DFT results

YVO4 (space group I41/amd), Ge substituting for O, 1 in 24; r2SCAN meta-GGA; net spin moment of the cell 2 μB; largest spin moment on one atom 0.699 μB
cubic PdPtSc2 (space group Fm-3m, cubic); DFT (PBEsol); volume 17 Å³/atom